First-principles data

Task: estimate the r2SCAN meta-GGA result for LaWO4 (space group Cmc21) (remark: the magnetic order is undecided).
Answer: net magnetization 0.03 μB/atom

Q: What does r2SCAN meta-GGA give for TeSeO4 (space group Ima2)?
A: The calculated band gap is 3.41 eV.